GaMg2Ru in #194
functional: PBEsol
volume: 17 Å³/atom

La2SnBr2 in R-3m, +2% biaxial strain in the (0001) plane
functional: r2SCAN+D3(BJ)
calculated smallest direct gap: 0.784 eV

CoMoNb in #10
functional: PBEsol
density of states within about 0.4 eV of the Fermi level: 1.070 states/eV per atom
energy relative to the I4mm order: 65.17 meV/atom

Mg2OSc6 in #225, -4.5% biaxial strain in the (110) plane, other dimensions held
functional: rev-vdW-DF2
density of states within about 0.2 eV of the Fermi level: 1.035 states/eV per atom

Lu3Ni2Pd in #123, -1% biaxial strain in the (100) plane
functional: MACE-MPA-0 (machine-learned potential)
energy relative to the unstrained cell: 1.946 meV/atom
mean in-plane stress, positive in tension: -1.647 GPa

Eu2STe in #26
functional: r2SCAN+SOC
magnetic moment: 3.5 μB/atom

AlPtZr in #189
functional: PBEsol
volume: 17 Å³/atom

MnIn2SnO6 in R3
functional: PBEsol
volume: 12 Å³/atom

FeO4Ru in #44
functional: CHGNet 0.3.0 (machine-learned potential)
lowest optical phonon at the zone centre (negative if imaginary): 102.2 cm⁻¹

CrInTe4 in P2/m, on the lattice of CrAuTe4
functional: PBEsol
mean distance to the nearest neighbour: 2.701 Å
mean distance from the In site to its 4 nearest neighbours: 2.928 Å

half-Heusler LiInSn in F-43m
functional: r²SCAN
Poisson's ratio (Hill average): 0.223
longitudinal speed of sound in a polycrystal: 3.827 km/s
transverse speed of sound in a polycrystal: 2.285 km/s
elastic Debye temperature: 256.6 K

AcCoO6Ru in #149, -3% biaxial strain in the (10-10) plane
functional: r²SCAN
density of states within about 0.2 eV of the Fermi level: 0.361 states/eV per atom
spin polarisation near the Fermi level: 99.99 %
largest spin moment on one atom: 1.626 μB
energy relative to the unstrained cell: 15.77 meV/atom
mean in-plane stress, positive in tension: -6.280 GPa